DFT results

We ran transition-state theory on r2SCAN+rVV10 on the reaction O-Sn(NMe2)3* + H2 → O-SnH(NMe2)2* + HNMe2 (co-reactant's ligand exchange; following O-H* + Sn(NMe2)4 → O-Sn(NMe2)3* + HNMe2; the grafted Sn is bonded to one O of the surface) on α-cristobalite SiO₂(101) surface with 4.9 single silanol groups/nm² (simulation cell of area 1.63 nm²) (remark: this method missed its lab check on barriers) and found that its log10 of the reaction rate per free site (s⁻¹) from the gas phase at 1 Torr and 100 °C is -5.3, its log10 of the reaction rate per free site (s⁻¹) from the gas phase at 1 Torr and 200 °C is -3.4, its log10 of the reaction rate per free site (s⁻¹) from the gas phase at 1 Torr and 300 °C is -2.1 and its log10 of the reaction rate per free site (s⁻¹) from the gas phase at 1 Torr and 400 °C is -1.3.
We ran transition-state theory on HSE06-D3(BJ)//r2SCAN+rVV10 with a ωB97M-V cluster correction on the etch step (*Ge)SiCl3 + H2O(g) → *GeH + SiCl3(OH)(g) (H2O breaking the last Si-Ge back bond) on Ge(111), with one H on each top Ge atom (1.25 nm² cell) (remark: r2SCAN+rVV10 missed its lab check on barriers) and found that its log10 of the reaction rate per free site in s⁻¹ from the gas phase at 1 Torr and 25 °C is -24.5, its log10 of the reaction rate per free site in s⁻¹ from the gas phase at 1 Torr and 250 °C is -13.1, its log10 of the reaction rate per free site in s⁻¹ from the gas phase at 1 Torr and 600 °C is -6.9, its log10 k (k in s⁻¹, reaction from the adsorbed state, 25 °C) is -18.7 and its log10 k (k in s⁻¹, reaction from the adsorbed state, 250 °C) is -6.4.
When the reaction H2O(g) → OH* + H* (dissociative adsorption; OH goes to the Ga atom and H to the As atom) at a threefold atom at the trench's edge and the dimer atom that it bears (bare Ga and bare As) on clean β2(2×4)-reconstructed GaAs(001) (surface supercell of 2.55 nm²) is calculated with transition-state theory on rev-vdW-DF2//r2SCAN+rVV10 (remark: r2SCAN+rVV10 missed its lab check on barriers), the log10 of the reaction rate per free site in s⁻¹ from the gas at 1 Torr and 400 °C is -1.0, the log10 of the reaction rate per free site in s⁻¹ from the gas at 1 Torr and 550 °C is -0.3, the log10 of the reaction rate per free site in s⁻¹ from the gas at 1 Torr and 700 °C is 0.2, the log10 of the surface reaction rate constant in s⁻¹, starting from the adsorbed state, at 400 °C is 4.8, the log10 of the surface reaction rate constant in s⁻¹, starting from the adsorbed state, at 550 °C is 6.3 and the log10 of the surface reaction rate constant in s⁻¹, starting from the adsorbed state, at 700 °C is 7.3.
We ran transition-state theory on r2SCAN+rVV10 on the reaction H2O(g) + C2H5* → OH* + C2H6(g) (exchange with a surface group; the molecule's H atom bonds to the surface group's C atom, and the rest of the molecule stays on the surface) at a surface Ga atom on otherwise bare GaN(112̄0) (neighbouring N atom carrying H, lateral cell area 1.14 nm²) (remark: not checked against measurements) and found that its log10 of the reaction rate per free site in s⁻¹ from the gas at 1 Torr and 700 °C is 3.5, its log10 of the reaction rate per free site in s⁻¹ from the gas at 1 Torr and 900 °C is 3.4, its log10 of the reaction rate per free site in s⁻¹ from the gas at 1 Torr and 1100 °C is 3.3, its log10 of the surface reaction rate constant in s⁻¹, starting from the adsorbed state, at 700 °C is 6.9, its log10 of the surface reaction rate constant in s⁻¹, starting from the adsorbed state, at 900 °C is 8.0 and its log10 of the surface reaction rate constant in s⁻¹, starting from the adsorbed state, at 1100 °C is 8.8.
When the reaction O-H* + Si2Cl6 → O-Si(SiCl3)Cl2* + HCl (first ligand exchange; SiCl3 = trichlorosilyl) on 4H-SiC(0001), with one OH on each top Si atom (simulation cell of area 0.98 nm²) is calculated with transition-state theory on RPBE//r2SCAN+rVV10 (remark: r2SCAN+rVV10 missed its lab check on barriers; on the hexagonally stacked one of this polytype's two terraces; this method's largest rise lies between other states), the log10 of the reaction rate per free site (s⁻¹) from the gas phase at 1 Torr and 100 °C is -38.3, the log10 of the reaction rate per free site (s⁻¹) from the gas phase at 1 Torr and 200 °C is -30.4, the log10 of the reaction rate per free site (s⁻¹) from the gas phase at 1 Torr and 300 °C is -25.2 and the log10 of the reaction rate per free site (s⁻¹) from the gas phase at 1 Torr and 400 °C is -21.5.
When the etch step *PH + HCl(g) → Cl (on 2 In) + *PH-H (HCl splitting its H-Cl bond) on InP(100)-(2×2), ending in P dimers with one H each (1.39 nm² cell) is calculated with transition-state theory on ωB97M-V//r2SCAN+rVV10 (remark: not checked against measurements), the log10 of the reaction rate per free site (s⁻¹) from the gas at 1 Torr and 25 °C is -4.4, the log10 of the reaction rate per free site (s⁻¹) from the gas at 1 Torr and 250 °C is -1.2, the log10 of the reaction rate per free site (s⁻¹) from the gas at 1 Torr and 600 °C is 0.6, the log10 of the surface reaction rate constant in s⁻¹ at 25 °C, from the adsorbed state is -0.7, the log10 of the surface reaction rate constant in s⁻¹ at 250 °C, from the adsorbed state is 4.9 and the log10 of the surface reaction rate constant in s⁻¹ at 600 °C, from the adsorbed state is 7.9.
When the etch step (*C)CH3 + H(g) → *C• + CH4(g) (H• breaking the last C-C back bond; once the site has reacted with 2 H2) on hydrogen-terminated diamond(100) (2×1), a single H on every dimer atom (cell area 1.01 nm²) is calculated with transition-state theory on ωB97M-V//r2SCAN+rVV10 (remark: r2SCAN+rVV10 missed its lab check on barriers; semilocal DFT tends to lower or remove radicals' barriers), the log10 of the reaction rate per free site (s⁻¹) from the gas at 1 Torr and 25 °C is -6.7, the log10 of the reaction rate per free site (s⁻¹) from the gas at 1 Torr and 250 °C is -1.4 and the log10 of the reaction rate per free site (s⁻¹) from the gas at 1 Torr and 600 °C is 1.4.
We ran transition-state theory on RPBE//r2SCAN+rVV10 on the etch step (*N)2SiF2 + ClF3(g) → (*N)SiF3 + *N(ClF2) (ClF3 breaking the Si-N back bond; once the site has reacted with 1 HF) on a-Si₃N₄ slab carrying 4.3 F and 4.3 NH per nm² of surface (1.16 nm² slab cell, reaction at the Si with starting bonds of 1.58 and 1.58 Å to F and 1.72 and 1.74 Å to N, of which the 1.72 Å one is cleaved) (remark: r2SCAN+rVV10 missed its lab check on barriers; a lower path may exist; its edge-sharing tetrahedra may be unusually reactive; one patch of a glass that a learned potential made; one site of one small amorphous model; the surface is metastable, as it has a lower form) and found that its log10 of the reaction rate per free site in s⁻¹ from the gas phase at 1 Torr and 25 °C is -11.4, its log10 of the reaction rate per free site in s⁻¹ from the gas phase at 1 Torr and 250 °C is -5.4 and its log10 of the reaction rate per free site in s⁻¹ from the gas phase at 1 Torr and 600 °C is -2.0.
We ran transition-state theory on r2SCAN+rVV10 on the reaction Al(CH3)3(g) → Al(CH3)2* + CH3* (dissociative adsorption) at the two atoms of one dimer (bare As and bare As) on β phase of the c(4×4) reconstruction of clean AlAs(001) (dimer in the middle of its block, 1.28 nm² surface cell) (remark: this method missed its lab check on barriers) and found that its log10 of the reaction rate per free site (s⁻¹) from the gas phase at 1 Torr and 400 °C is -5.4, its log10 of the reaction rate per free site (s⁻¹) from the gas phase at 1 Torr and 550 °C is -4.2, its log10 of the reaction rate per free site (s⁻¹) from the gas phase at 1 Torr and 700 °C is -3.4, its base-10 logarithm of the forward reaction rate constant (s⁻¹) from the adsorbed complex at 400 °C is 1.3, its base-10 logarithm of the forward reaction rate constant (s⁻¹) from the adsorbed complex at 550 °C is 3.2 and its base-10 logarithm of the forward reaction rate constant (s⁻¹) from the adsorbed complex at 700 °C is 4.6.
When the etch step *PH + HCl(g) → Cl (on 1 Ga) + *PH-H (HCl splitting its H-Cl bond; once the site has reacted with 1 HCl) on GaP(110) at zero adsorbate coverage (cell area 1.25 nm²) is calculated with transition-state theory on ωB97M-V//r2SCAN+rVV10 (remark: not checked against measurements), the log10 of the reaction rate per free site (s⁻¹) from the gas at 1 Torr and 250 °C is -0.4, the log10 of the reaction rate per free site (s⁻¹) from the gas at 1 Torr and 600 °C is 1.0, the log10 of the surface reaction rate constant in s⁻¹ at 25 °C, from the adsorbed state is -4.3, the log10 of the surface reaction rate constant in s⁻¹ at 250 °C, from the adsorbed state is 3.2 and the log10 of the surface reaction rate constant in s⁻¹ at 600 °C, from the adsorbed state is 7.3.
We ran transition-state theory on RPBE//r2SCAN+rVV10 on the etch step CH2F2(g) → CH2F (on 1 Ni and 1 O) + F (on 1 Ni) (CH2F2 breaking its C-F bond) on NiO(100) at zero adsorbate coverage (cell area 1.38 nm²) (remark: not checked against measurements; a lower path may exist; no Hubbard U) and found that its log10 of the reaction rate per free site (s⁻¹) from the gas at 1 Torr and 25 °C is -38.8, its log10 of the reaction rate per free site (s⁻¹) from the gas at 1 Torr and 250 °C is -21.3 and its log10 of the reaction rate per free site (s⁻¹) from the gas at 1 Torr and 600 °C is -11.7.
When the etch step CH2F2(g) → CH2F (on 1 Sb) + F (on 1 Ga) (CH2F2 breaking its C-F bond) on uncovered GaSb (110) crystal face (in-plane cell area of 1.58 nm²) is calculated with transition-state theory on r2SCAN+rVV10 (remark: not checked against measurements), the log10 of the reaction rate per free site in s⁻¹ from the gas phase at 1 Torr and 25 °C is -6.5, the log10 of the reaction rate per free site in s⁻¹ from the gas phase at 1 Torr and 250 °C is -2.9, the log10 of the reaction rate per free site in s⁻¹ from the gas phase at 1 Torr and 600 °C is -0.7, the log10 k (k in s⁻¹, reaction from the adsorbed state, 25 °C) is -0.9, the log10 k (k in s⁻¹, reaction from the adsorbed state, 250 °C) is 4.7 and the log10 k (k in s⁻¹, reaction from the adsorbed state, 600 °C) is 7.7.
We ran transition-state theory on rev-vdW-DF2//r2SCAN+rVV10 on the ligand transfer F* + AlCl(CH3)2 → Cl* + AlF(CH3)2, which hands Cl to the added Zr atom (originally bonded to 6 F; already with 1 Cl in place of as many F) on β-ZrF4(100) with one added ZrF4 unit (1.54 nm² cell) (remark: r2SCAN+rVV10 missed its lab check on barriers; a lower path may exist; the products lie above the transition state) and found that its log10 of the reaction rate per free site (s⁻¹) from the gas at 1 Torr and 250 °C is 3.6, its log10 of the reaction rate per free site (s⁻¹) from the gas at 1 Torr and 350 °C is 3.0, its log10 of the surface reaction rate constant in s⁻¹ at 150 °C, from the adsorbed state is 2.6, its log10 of the surface reaction rate constant in s⁻¹ at 250 °C, from the adsorbed state is 4.6 and its log10 of the surface reaction rate constant in s⁻¹ at 350 °C, from the adsorbed state is 5.9.
We ran transition-state theory on rev-vdW-DF2//r2SCAN+rVV10 on the reaction PH3(g) → PH2* + H* (dissociative adsorption; PH2 goes to the Si atom and H to the Ge atom) at the two atoms of one dimer (bare Si and bare Ge) on clean (2×1)-reconstructed Si₀.₅Ge₀.₅(001) under −2.0% epitaxial strain, matched to Si (surface supercell of 2.36 nm²) (remark: r2SCAN+rVV10 missed its lab check on barriers; one random arrangement of the alloy) and found that its log10 of the reaction rate per free site in s⁻¹ from the gas at 1 Torr and 400 °C is 3.3, its log10 of the reaction rate per free site in s⁻¹ from the gas at 1 Torr and 600 °C is 3.1, its log10 of the reaction rate per free site in s⁻¹ from the gas at 1 Torr and 800 °C is 3.0, its log10 of the reaction rate per free site in s⁻¹ from the gas at 1 Torr and 1000 °C is 2.9, its log10 of the surface reaction rate constant in s⁻¹, starting from the adsorbed state, at 400 °C is 6.4 and its log10 of the surface reaction rate constant in s⁻¹, starting from the adsorbed state, at 600 °C is 7.7.
We ran transition-state theory on HSE06-D3(BJ)//r2SCAN+rVV10 with a ωB97M-V cluster correction on the etch step (*Si)2(*SiH)Si• + BCl3(g) → (*Si)2(*SiH)SiCl + BCl2(g) (the dangling bond taking Cl from BCl3) on Si(100)-(2×1), with one H on each dimer atom (1.18 nm² cell) (remark: r2SCAN+rVV10 missed its lab check on barriers; semilocal DFT tends to lower or remove radicals' barriers; the products lie above the transition state) and found that its log10 of the reaction rate per free site in s⁻¹ from the gas phase at 1 Torr and 25 °C is -11.2, its log10 of the reaction rate per free site in s⁻¹ from the gas phase at 1 Torr and 250 °C is -5.4, its log10 of the reaction rate per free site in s⁻¹ from the gas phase at 1 Torr and 600 °C is -2.1, its log10 k (k in s⁻¹, reaction from the adsorbed state, 25 °C) is -7.1, its log10 k (k in s⁻¹, reaction from the adsorbed state, 250 °C) is 1.6 and its log10 k (k in s⁻¹, reaction from the adsorbed state, 600 °C) is 6.3.
We ran transition-state theory on r2SCAN+rVV10 on the reaction O-GaMe2* + H2O → O-GaMe(OH)* + CH4 (co-reactant's ligand exchange; following O-H* + GaMe3 → O-GaMe2* + CH4; the grafted Ga is bonded to one O and one OH of the surface) on hydroxylated monoclinic-phase HfO₂(1̄11) at 2.3 terminal plus 2.3 bridging OH per nm² (simulation cell of area 1.31 nm²) (remark: this method missed its lab check on barriers; a higher saddle may lie on the way; the barrier may be largely the molecule's release from another site) and found that its log10 of the reaction rate per free site (s⁻¹) from the gas phase at 1 Torr and 400 °C is 3.2, its base-10 logarithm of the forward reaction rate constant (s⁻¹) from the adsorbed complex at 100 °C is -2.8, its base-10 logarithm of the forward reaction rate constant (s⁻¹) from the adsorbed complex at 200 °C is 0.4, its base-10 logarithm of the forward reaction rate constant (s⁻¹) from the adsorbed complex at 300 °C is 2.5 and its base-10 logarithm of the forward reaction rate constant (s⁻¹) from the adsorbed complex at 400 °C is 4.0.